Relaxed structures from a DFT study of a Ga vacancy near the interface of SiO2 on the polar faces of GaN

They can include metastable forms and reference structures, such as a clean host or a free molecule. Learned potentials proposed many of the starting structures, and made any amorphous part.

A periodic cell (Ga78H6N75O73Si33, charge +1), relaxed in r2SCAN:
265
Lattice="11.4786 0 0 -0.4415 11.4701 0 0.483 -0.349 25.1699" pbc="T T T"
N 2.278 8.851 0.31
N 8.463 7.245 0.508
N 4.593 11.191 0.547
N 9.375 4.21 0.703
N 6.247 4.944 0.739
N 3.218 5.784 0.71
N 0.104 6.513 0.707
N 5.371 8.087 0.712
N 1.912 0.527 0.792
N 1.015 3.506 0.845
N 7.724 10.397 0.829
N 10.32 1.218 0.904
N 7.192 1.966 0.899
N 4.123 2.803 0.93
N 10.753 9.605 0.893
Ga 3.987 9.436 1.081
Ga 1.869 7.089 1.226
Ga 1.113 10.139 1.203
Ga 3.736 0.973 1.312
Ga 11.117 4.763 1.349
Ga 8.014 5.471 1.262
Ga 10.248 7.764 1.251
Ga 7.181 8.586 1.345
Ga 6.75 0.145 1.356
Ga 8.977 2.456 1.432
Ga 2.767 4.049 1.433
Ga 4.99 6.273 1.397
Ga 0.575 1.732 1.474
Ga 5.887 3.249 1.524
Ga 9.452 10.923 1.486
N 3.391 9.768 2.988
N 1.767 10.161 3.063
N 1.875 6.985 3.236
N 7.361 8.584 3.225
N 6.702 0.105 3.326
N 3.727 1.069 3.303
N 11.136 4.696 3.317
N 8.072 5.488 3.258
N 4.95 6.123 3.287
N 10.274 7.74 3.254
N 0.603 1.648 3.403
N 8.953 2.418 3.392
N 5.905 3.223 3.44
N 2.747 3.993 3.369
N 9.421 10.869 3.419
Ga 2.026 0.461 3.941
Ga 0.115 6.47 3.927
Ga 4.468 11.167 3.933
Ga 10.306 1.18 4.036
Ga 7.184 1.895 4.008
Ga 4.118 2.779 4.014
Ga 1 3.462 3.996
Ga 9.366 4.225 3.968
Ga 6.328 5.04 4.001
Ga 3.233 5.76 3.969
Ga 8.443 7.236 3.952
Ga 7.557 10.297 3.977
Ga 2.348 8.601 4.066
Ga 10.425 9.43 4.057
N 1.904 0.364 5.892
N 7.17 1.893 5.945
N 0.996 3.439 5.93
N 9.367 4.227 5.922
N 6.312 4.986 5.949
N 3.221 5.739 5.918
N 0.129 6.493 5.897
N 8.514 7.26 5.915
N 2.339 8.783 5.949
N 10.74 9.536 5.916
N 7.633 10.312 5.929
N 4.526 11.074 5.896
N 10.291 1.151 5.977
N 4.084 2.696 5.966
N 5.423 8.017 6.137
Ga 8.934 2.436 6.547
Ga 11.143 4.697 6.549
Ga 6.742 0.108 6.568
Ga 3.656 0.891 6.561
Ga 0.6 1.652 6.572
Ga 5.867 3.203 6.572
Ga 2.745 3.973 6.576
Ga 8.054 5.492 6.615
Ga 4.981 6.24 6.591
Ga 1.901 6.984 6.563
Ga 10.271 7.743 6.575
Ga 7.193 8.528 6.579
Ga 4.119 9.302 6.58
Ga 1.02 10.079 6.577
Ga 9.393 10.827 6.573
N 6.76 0.114 8.525
N 3.643 0.883 8.508
N 0.611 1.643 8.526
N 8.922 2.43 8.474
N 5.849 3.204 8.517
N 2.713 3.985 8.517
N 11.141 4.688 8.491
N 1.928 7.015 8.475
N 10.269 7.773 8.513
N 1.012 10.073 8.548
N 9.435 10.791 8.508
N 8.037 5.487 8.576
N 4.982 6.233 8.579
N 7.213 8.539 8.564
N 4.117 9.305 8.572
Ga 10.272 1.155 9.032
Ga 0.154 6.489 9.03
Ga 7.166 1.922 9.145
Ga 4.054 2.707 9.077
Ga 4.545 11.119 9.146
Ga 1.91 0.378 9.243
Ga 0.974 3.43 9.209
Ga 9.372 4.194 9.151
Ga 3.212 5.738 9.207
Ga 8.514 7.261 9.227
Ga 5.463 8.006 9.207
Ga 2.33 8.778 9.156
Ga 10.747 9.524 9.226
Ga 7.673 10.323 9.187
Ga 6.271 4.954 9.267
N 10.237 1.164 10.905
N 0.23 6.5 10.892
N 3.991 2.738 10.959
N 7.129 1.934 11.09
N 9.362 4.184 11.087
N 3.232 5.741 11.133
N 2.376 8.782 11.104
N 7.744 10.348 11.13
N 4.539 11.135 11.122
N 0.903 3.406 11.232
N 8.515 7.247 11.197
N 5.489 8.03 11.234
N 1.933 0.389 11.293
N 6.222 4.932 11.274
N 10.793 9.467 11.258
Ga 4.138 9.323 11.498
Ga 11.108 4.819 11.635
Ga 6.804 0.142 11.719
Ga 0.432 1.547 11.735
Ga 8.924 2.394 11.683
Ga 5.725 3.096 11.745
Ga 10.352 7.575 11.701
Ga 9.539 10.89 11.699
Ga 3.754 1.029 11.764
Ga 2.723 3.967 11.808
Ga 8.022 5.427 11.791
Ga 1.9 6.987 11.785
Ga 7.273 8.597 11.903
Ga 1.094 10.022 11.929
Ga 4.929 6.25 11.98
O 10.641 6.033 13.077
O 10.971 0.317 13.198
O 4.892 2.023 13.212
H 2.745 3.915 13.333
H 1.704 6.923 13.305
O 8.934 1.964 13.443
O 6.205 11.276 13.454
O 8.188 5.293 13.577
O 7.412 8.91 13.693
O 1.457 9.749 13.669
O 4.816 6.372 13.798
Si 9.826 0.909 14.272
Si 9.608 5.567 14.265
Si 7.079 10.328 14.417
O 8.507 11.092 14.749
Si 4.968 2.412 14.818
O 6.06 3.631 14.871
O 3.148 8.06 14.897
Si 2.386 9.488 14.946
O 3.556 10.627 14.935
O 10.146 4.228 14.962
Si 3.93 6.659 15.122
O 3.511 2.893 15.325
O 2.815 5.466 15.288
O 9.631 6.818 15.289
O 10.579 1.662 15.484
O 5.445 1.183 15.738
O 0.983 3.481 15.675
O 6.102 10.215 15.718
Si 10.896 3.19 15.945
Si 2.494 4.007 15.918
O 7.364 5.846 16.03
Si 4.739 11.064 15.967
Si 6.777 4.316 16.164
O 1.539 9.576 16.304
Si 8.514 6.948 16.442
O 4.769 6.776 16.54
O 8.184 8.528 16.642
O 7.909 3.302 16.701
O 10.49 9.889 16.829
O 5.618 4.438 17.297
O 10.353 3.35 17.479
O 2.636 4.113 17.498
Si 0.477 9.606 17.495
Si 9.014 9.662 17.471
O 4.212 10.795 17.469
O 8.098 10.983 17.663
Si 5.26 5.927 17.859
O 9.107 6.48 17.872
Si 8.819 3.207 18.05
O 0.492 8.177 18.278
O 0.887 10.809 18.519
O 6.591 6.427 18.688
O 8.567 1.822 18.825
Si 2.728 4.871 18.904
O 4.051 5.815 18.92
Si 4.859 -0.166 18.993
Si 7.993 0.322 18.976
O 9.374 9.208 18.993
O 6.401 0.287 19.115
O 8.354 4.367 19.093
Si 8.127 5.975 19.064
O 3.967 1.17 19.238
O 1.431 5.804 19.157
Si 0.97 7.302 19.559
O 2.856 3.663 19.946
O 4.009 10.064 19.983
Si 1.173 -0.133 20.052
O 2.263 8.038 20.189
O 1.644 1.396 20.297
Si 3.116 2.109 20.261
Si 9.416 10.114 20.344
O 8.121 11.074 20.323
O 8.587 6.631 20.46
O 10.67 11.125 20.475
O 11.224 7.141 20.632
Si 2.851 9.371 20.89
O 1.648 10.441 21.033
Si 9.766 7.377 21.285
O 9.474 8.964 21.465
O 3.992 2.227 21.614
O 5.38 0.078 22.285
O 3.227 8.922 22.417
Si 4.858 1.518 22.757
O 9.664 6.77 22.817
O 5.713 9.001 23.426
O 6.08 2.263 23.536
O 4.894 4.449 23.521
O 11.064 4.595 23.542
O 1.05 7.688 23.453
O 9.763 2.239 23.63
O 8.365 4.443 23.635
O 2.317 5.099 23.56
O 1.118 1.237 23.698
O 6.976 6.591 23.684
Si 2.243 8.722 23.701
Ga 5.635 10.758 23.733
O 7.829 -0.215 23.769
O 4.308 6.915 23.769
O 8.317 8.66 23.815
O 1.64 10.242 23.835
O 3.712 1.078 23.891
Ga 6.602 4.038 23.95
Ga 0.735 5.936 23.895
Si 8.538 7.077 23.938
O 9.952 10.652 23.851
Si 9.787 3.782 24.044
Ga 10.862 0.912 24.086
Si 3.776 5.409 24.081
Si 5.737 7.594 24.091
Si 2.324 0.331 24.2
Si 8.467 10.189 24.23
H 7.65 1.593 25.042
H 1.511 3.108 24.99
H 11.179 9.377 25.042
H 4.686 2.503 25.085

A periodic cell (Ga78H6N75O73Si33, charge +1), relaxed in r2SCAN:
265
Lattice="11.4786 0 0 -0.4415 11.4701 0 0.483 -0.349 25.1699" pbc="T T T"
N 2.273 8.865 0.401
N 8.445 7.221 0.5
N 4.591 11.152 0.564
N 9.368 4.203 0.703
N 6.236 4.913 0.741
N 3.208 5.763 0.707
N 0.099 6.5 0.71
N 5.393 8.046 0.671
N 1.882 0.476 0.84
N 1.004 3.489 0.85
N 10.692 9.578 0.825
N 7.708 10.386 0.821
N 10.305 1.205 0.905
N 7.185 1.954 0.896
N 4.103 2.749 0.963
Ga 1.862 7.083 1.245
Ga 10.23 7.751 1.248
Ga 4.041 9.386 1.168
Ga 3.714 0.903 1.329
Ga 8.003 5.457 1.265
Ga 7.176 8.572 1.321
Ga 1.016 10.104 1.303
Ga 6.747 0.136 1.366
Ga 8.969 2.45 1.432
Ga 2.758 4.025 1.431
Ga 11.112 4.757 1.354
Ga 4.983 6.253 1.374
Ga 0.558 1.72 1.49
Ga 5.87 3.221 1.524
Ga 9.437 10.905 1.487
N 3.912 9.488 3.097
N 1.879 7.048 3.244
N 10.247 7.777 3.247
N 7.362 8.597 3.217
N 6.75 0.139 3.336
N 3.674 0.911 3.323
N 11.137 4.727 3.32
N 8.056 5.5 3.262
N 4.938 6.112 3.266
N 0.997 10.078 3.275
N 0.58 1.682 3.416
N 8.949 2.447 3.389
N 5.869 3.203 3.443
N 2.752 3.975 3.371
N 9.42 10.861 3.417
Ga 0.112 6.517 3.908
Ga 2.347 8.806 3.922
Ga 10.72 9.537 3.948
Ga 4.556 11.071 3.95
Ga 1.911 0.38 3.957
Ga 10.284 1.182 4.025
Ga 7.194 1.908 4.013
Ga 4.088 2.698 4.004
Ga 0.988 3.479 3.998
Ga 9.368 4.247 3.966
Ga 6.317 5.031 3.995
Ga 3.215 5.791 3.954
Ga 8.48 7.258 3.952
Ga 7.614 10.314 3.978
N 1.895 0.378 5.913
N 7.176 1.908 5.948
N 0.991 3.457 5.931
N 9.369 4.242 5.921
N 6.308 4.99 5.941
N 3.22 5.753 5.903
N 0.127 6.516 5.882
N 8.511 7.269 5.912
N 2.345 8.823 5.886
N 10.743 9.553 5.901
N 7.637 10.322 5.93
N 4.546 11.087 5.914
N 10.286 1.163 5.972
N 4.078 2.691 5.955
N 5.434 8.028 6.166
Ga 8.94 2.449 6.545
Ga 11.145 4.726 6.536
Ga 1.905 7.036 6.503
Ga 10.273 7.787 6.542
Ga 9.415 10.82 6.549
Ga 6.755 0.121 6.572
Ga 3.651 0.888 6.551
Ga 0.594 1.666 6.567
Ga 5.861 3.205 6.561
Ga 2.744 3.984 6.556
Ga 8.055 5.505 6.606
Ga 4.978 6.242 6.575
Ga 7.209 8.546 6.582
Ga 4.103 9.314 6.555
Ga 1.011 10.079 6.569
N 1.931 7.036 8.439
N 6.769 0.128 8.529
N 3.647 0.893 8.505
N 0.611 1.659 8.525
N 8.926 2.445 8.472
N 5.85 3.215 8.509
N 2.718 3.997 8.503
N 11.145 4.706 8.484
N 10.27 7.789 8.497
N 9.44 10.805 8.499
N 8.037 5.5 8.57
N 4.984 6.247 8.569
N 7.22 8.554 8.566
N 4.122 9.314 8.563
N 1.017 10.085 8.55
Ga 10.274 1.165 9.024
Ga 0.157 6.511 9.001
Ga 7.171 1.936 9.139
Ga 4.056 2.715 9.065
Ga 9.377 4.208 9.14
Ga 2.332 8.792 9.139
Ga 4.552 11.132 9.134
Ga 1.913 0.389 9.232
Ga 0.977 3.445 9.192
Ga 3.206 5.756 9.172
Ga 8.524 7.273 9.215
Ga 5.469 8.02 9.198
Ga 10.749 9.537 9.212
Ga 7.684 10.34 9.183
Ga 6.275 4.963 9.256
N 10.242 1.177 10.9
N 3.997 2.749 10.95
N 0.239 6.516 10.871
N 7.135 1.948 11.087
N 9.371 4.197 11.078
N 3.241 5.757 11.111
N 2.384 8.796 11.093
N 7.75 10.361 11.129
N 4.546 11.146 11.114
N 0.913 3.422 11.223
N 8.523 7.26 11.189
N 5.496 8.041 11.226
N 1.938 0.402 11.289
N 6.229 4.943 11.263
N 10.799 9.48 11.253
Ga 4.146 9.336 11.487
Ga 11.116 4.834 11.618
Ga 6.81 0.154 11.715
Ga 0.439 1.56 11.723
Ga 8.931 2.407 11.677
Ga 5.731 3.107 11.739
Ga 10.359 7.592 11.686
Ga 9.546 10.902 11.693
Ga 3.759 1.038 11.754
Ga 2.732 3.98 11.784
Ga 8.031 5.439 11.778
Ga 1.908 7.003 11.751
Ga 7.281 8.609 11.897
Ga 1.098 10.037 11.921
Ga 4.94 6.262 11.966
O 10.659 6.045 13.064
O 10.975 0.326 13.193
O 4.893 2.028 13.204
H 2.774 3.958 13.314
H 1.73 6.93 13.28
O 6.646 -0.187 13.45
O 8.938 1.972 13.436
O 8.204 5.299 13.563
O 7.406 8.917 13.691
O 1.47 9.757 13.661
O 4.824 6.361 13.784
Si 9.83 0.917 14.264
Si 9.624 5.574 14.251
Si 7.08 10.337 14.415
O 8.51 11.1 14.74
Si 4.973 2.416 14.811
O 6.07 3.63 14.86
O 3.159 8.059 14.865
Si 2.393 9.486 14.941
O 10.16 4.236 14.951
O 3.56 10.626 14.951
Si 3.938 6.658 15.106
O 3.517 2.906 15.315
O 2.814 5.472 15.274
O 9.642 6.824 15.277
O 10.583 1.668 15.477
O 5.44 1.189 15.739
O 0.991 3.482 15.674
O 6.109 10.228 15.72
Si 10.902 3.195 15.938
Si 2.498 4.015 15.916
O 7.377 5.845 16.017
Si 4.743 11.07 15.98
Si 6.787 4.316 16.152
O 1.547 9.546 16.3
Si 8.527 6.946 16.432
O 4.775 6.777 16.524
O 8.195 8.525 16.638
O 7.916 3.298 16.691
O 10.508 9.873 16.841
O 5.627 4.442 17.284
O 10.358 3.355 17.471
O 2.641 4.132 17.495
Si 0.497 9.588 17.503
Si 9.028 9.652 17.476
O 4.223 10.8 17.484
O 8.117 10.977 17.665
Si 5.273 5.932 17.846
O 9.122 6.473 17.86
Si 8.824 3.205 18.042
O 0.518 8.165 18.297
O 0.919 10.794 18.519
O 6.606 6.434 18.668
O 8.575 1.82 18.816
Si 2.751 4.873 18.909
O 4.069 5.823 18.912
Si 4.877 -0.181 19.016
Si 8.012 0.316 18.977
O 9.376 9.192 18.997
O 6.42 0.272 19.125
O 8.356 4.365 19.082
Si 8.138 5.974 19.053
O 1.459 5.803 19.19
O 3.991 1.155 19.279
Si 0.988 7.299 19.587
O 2.904 3.658 19.939
Si 1.193 -0.135 20.047
O 4.032 10.044 20
O 2.264 8.048 20.237
O 1.636 1.407 20.266
Si 3.117 2.101 20.275
Si 9.43 10.103 20.346
O 8.146 11.076 20.324
O 8.595 6.625 20.45
O 10.694 11.1 20.468
O 11.231 7.13 20.643
Si 2.867 9.381 20.929
O 1.684 10.477 21.045
Si 9.769 7.367 21.287
O 9.479 8.953 21.468
O 3.937 2.204 21.665
O 5.352 0.061 22.303
O 3.233 8.945 22.462
Si 4.82 1.491 22.79
O 9.66 6.756 22.814
O 5.728 8.976 23.387
O 4.901 4.467 23.505
O 11.054 4.589 23.54
O 1.089 7.662 23.483
O 6.038 2.247 23.565
O 9.758 2.232 23.627
O 8.353 4.425 23.634
O 2.312 5.063 23.555
O 6.968 6.571 23.643
O 1.115 1.218 23.736
Ga 5.607 10.721 23.745
O 7.796 -0.23 23.772
O 4.277 6.918 23.781
O 8.316 8.645 23.819
Si 2.256 8.717 23.754
O 9.919 10.659 23.817
O 3.698 1.03 23.941
Ga 6.592 4.019 23.949
Ga 0.74 5.914 23.908
Si 8.525 7.059 23.927
O 1.608 10.216 23.858
Si 9.781 3.773 24.045
Ga 10.851 0.903 24.092
Si 3.765 5.398 24.077
Si 5.731 7.573 24.061
Si 2.302 0.29 24.245
Si 8.447 10.181 24.22
H 7.641 1.581 25.039
H 1.497 3.087 24.995
H 11.117 9.348 24.977
H 4.671 2.429 25.117

A periodic cell (Ga78H6N75O73Si33, charge +1), relaxed in r2SCAN:
265
Lattice="11.4786 0 0 -0.4415 11.4701 0 0.483 -0.349 25.1699" pbc="T T T"
N 2.276 8.917 0.38
N 8.47 7.266 0.49
N 4.603 11.206 0.541
N 5.425 8.144 0.596
N 9.393 4.246 0.712
N 3.223 5.827 0.693
N 0.122 6.546 0.705
N 1.904 0.531 0.843
N 6.273 4.969 0.779
N 10.703 9.633 0.819
N 7.721 10.444 0.81
N 10.325 1.253 0.91
N 7.193 2.02 0.91
N 1.046 3.546 0.87
N 4.128 2.81 0.983
Ga 5.035 6.329 0.958
Ga 1.873 7.159 1.235
Ga 4.044 9.451 1.201
Ga 3.735 0.95 1.35
Ga 8.052 5.518 1.268
Ga 10.255 7.807 1.252
Ga 7.209 8.632 1.348
Ga 1.026 10.16 1.314
Ga 6.754 0.182 1.357
Ga 8.987 2.489 1.439
Ga 11.142 4.805 1.354
Ga 0.577 1.767 1.498
Ga 2.793 4.09 1.457
Ga 9.444 10.95 1.497
Ga 5.885 3.275 1.558
N 3.948 9.48 3.083
N 1.903 7.107 3.232
N 10.288 7.806 3.239
N 7.298 8.577 3.214
N 6.741 0.184 3.321
N 3.69 0.998 3.335
N 11.173 4.766 3.32
N 8.1 5.54 3.263
N 0.974 10.134 3.272
N 0.603 1.744 3.421
N 8.957 2.482 3.395
N 2.841 4.128 3.401
N 9.4 10.902 3.419
N 5.881 3.338 3.479
Ga 1.928 0.418 3.943
Ga 0.116 6.567 3.906
Ga 8.506 7.338 3.904
Ga 2.365 8.9 3.869
Ga 10.719 9.586 3.929
Ga 7.591 10.302 3.919
Ga 4.535 11.07 3.888
Ga 10.298 1.201 4.017
Ga 7.199 1.928 4.007
Ga 4.103 2.749 4.03
Ga 1.025 3.525 4
Ga 9.42 4.261 3.972
Ga 3.106 5.914 4.091
Ga 6.509 5.035 4.151
N 5.262 7.129 4.628
N 5.398 7.857 5.673
N 1.893 0.366 5.907
N 7.18 1.867 5.944
N 0.991 3.439 5.93
N 9.38 4.22 5.925
N 0.134 6.499 5.883
N 8.532 7.219 5.886
N 2.309 8.795 5.856
N 10.731 9.54 5.892
N 7.606 10.265 5.902
N 4.545 11.035 5.885
N 10.279 1.141 5.968
N 4.083 2.671 5.979
N 6.342 4.916 6.041
N 3.195 5.71 5.987
Ga 3.651 0.847 6.543
Ga 8.943 2.422 6.548
Ga 11.154 4.71 6.55
Ga 10.281 7.775 6.535
Ga 7.247 8.479 6.524
Ga 4.045 9.275 6.491
Ga 9.394 10.792 6.529
Ga 6.747 0.072 6.551
Ga 0.585 1.64 6.566
Ga 5.871 3.112 6.609
Ga 2.717 3.915 6.608
Ga 1.875 7.041 6.551
Ga 0.995 10.07 6.558
Ga 8.107 5.484 6.657
Ga 4.932 5.997 6.721
N 6.761 0.094 8.512
N 3.644 0.855 8.499
N 0.603 1.632 8.523
N 8.918 2.418 8.473
N 5.843 3.178 8.541
N 2.713 3.963 8.535
N 11.143 4.678 8.489
N 1.923 7.011 8.46
N 10.259 7.763 8.49
N 7.182 8.502 8.493
N 4.136 9.253 8.475
N 1.015 10.056 8.541
N 9.426 10.771 8.482
N 8.04 5.469 8.597
N 4.983 6.217 8.595
Ga 10.265 1.129 9.02
Ga 0.146 6.486 9.023
Ga 4.047 2.672 9.095
Ga 2.339 8.768 9.14
Ga 4.544 11.077 9.107
Ga 1.905 0.36 9.23
Ga 7.17 1.892 9.153
Ga 0.964 3.412 9.22
Ga 9.382 4.173 9.161
Ga 3.18 5.726 9.23
Ga 8.513 7.253 9.215
Ga 5.459 8 9.213
Ga 10.745 9.51 9.207
Ga 7.669 10.295 9.152
Ga 6.286 4.92 9.297
N 10.229 1.142 10.895
N 0.225 6.483 10.881
N 3.985 2.717 10.971
N 7.127 1.91 11.092
N 9.358 4.165 11.092
N 3.22 5.724 11.137
N 2.381 8.764 11.084
N 7.738 10.317 11.1
N 4.534 11.105 11.094
N 0.894 3.387 11.234
N 8.507 7.234 11.182
N 5.484 8.013 11.22
N 10.791 9.449 11.247
N 1.927 0.37 11.28
N 6.218 4.91 11.283
Ga 4.129 9.304 11.507
Ga 11.106 4.807 11.634
Ga 6.801 0.11 11.699
Ga 0.425 1.525 11.73
Ga 8.922 2.372 11.682
Ga 10.35 7.559 11.69
Ga 9.534 10.867 11.682
Ga 3.748 1 11.751
Ga 5.721 3.068 11.759
Ga 2.713 3.949 11.824
Ga 8.022 5.413 11.794
Ga 1.889 6.972 11.806
Ga 7.271 8.58 11.898
Ga 1.097 10.001 11.913
Ga 4.915 6.23 11.98
O 10.625 6.026 13.064
O 10.964 0.299 13.188
O 4.898 2.007 13.22
H 2.729 3.887 13.345
H 1.669 6.936 13.312
O 8.934 1.954 13.442
O 6.2 11.249 13.434
O 8.182 5.287 13.58
O 7.413 8.896 13.687
O 1.491 9.756 13.65
O 4.816 6.376 13.794
Si 9.826 0.897 14.266
Si 9.606 5.559 14.262
Si 7.075 10.316 14.411
O 8.502 11.084 14.744
Si 4.976 2.406 14.825
O 6.066 3.628 14.871
O 3.167 8.068 14.911
Si 2.397 9.49 14.944
O 10.152 4.22 14.953
O 3.559 10.637 14.953
Si 3.938 6.661 15.126
O 3.522 2.888 15.336
O 2.829 5.465 15.298
O 9.637 6.811 15.284
O 10.589 1.653 15.471
O 5.463 1.182 15.748
O 0.992 3.478 15.672
O 6.102 10.209 15.716
Si 10.905 3.182 15.935
Si 2.503 4.005 15.92
O 7.374 5.841 16.033
Si 4.746 11.065 15.982
Si 6.785 4.311 16.163
O 1.531 9.578 16.291
Si 8.523 6.946 16.439
O 4.787 6.773 16.54
O 8.191 8.526 16.634
O 7.918 3.296 16.698
O 10.492 9.894 16.84
O 5.63 4.434 17.3
O 10.363 3.34 17.47
O 2.639 4.11 17.502
Si 0.487 9.621 17.495
Si 9.013 9.661 17.472
O 4.223 10.803 17.488
O 8.092 10.979 17.665
Si 5.275 5.924 17.859
O 9.121 6.483 17.869
Si 8.83 3.202 18.045
O 0.518 8.206 18.303
O 0.904 10.836 18.503
O 6.606 6.423 18.691
O 8.576 1.82 18.824
Si 2.736 4.878 18.9
O 4.066 5.812 18.92
Si 4.863 -0.161 19.016
Si 7.996 0.322 18.98
O 9.362 9.2 18.993
O 6.404 0.297 19.131
O 8.372 4.366 19.088
Si 8.144 5.974 19.062
O 1.448 5.822 19.151
O 3.975 1.177 19.27
Si 0.995 7.316 19.573
Si 1.176 -0.125 20.041
O 2.855 3.674 19.951
O 4.012 10.07 20.007
O 2.286 8.036 20.228
O 1.637 1.405 20.299
Si 3.106 2.12 20.273
Si 9.418 10.116 20.338
O 8.123 11.074 20.325
O 10.67 11.129 20.447
O 8.609 6.625 20.459
O 11.245 7.143 20.64
Si 2.854 9.383 20.923
O 1.639 10.444 21.026
Si 9.784 7.384 21.28
O 9.49 8.968 21.46
O 3.955 2.256 21.645
O 5.315 0.086 22.305
O 3.214 8.956 22.461
Si 4.817 1.526 22.776
O 9.684 6.792 22.818
O 5.755 9.05 23.266
O 6.069 2.266 23.524
O 11.069 4.631 23.546
O 2.312 5.147 23.523
O 1.052 7.737 23.491
O 9.769 2.274 23.636
O 4.919 4.489 23.558
O 6.999 6.627 23.614
O 8.363 4.456 23.657
O 4.34 6.949 23.742
Ga 5.619 10.777 23.739
O 7.807 -0.175 23.76
O 1.128 1.294 23.756
O 8.331 8.702 23.811
Si 2.232 8.784 23.756
O 1.627 10.298 23.839
O 9.933 10.711 23.803
O 3.701 1.133 23.949
Ga 6.624 3.995 23.894
Ga 0.726 5.985 23.903
Si 8.555 7.121 23.927
Si 3.766 5.454 24.028
Si 5.775 7.672 23.974
Ga 10.868 0.947 24.1
Si 9.802 3.812 24.057
Si 8.459 10.242 24.217
Si 2.318 0.364 24.255
H 1.55 3.133 25.016
H 11.121 9.402 24.972
H 7.643 1.643 25.052
H 4.679 2.483 25.136
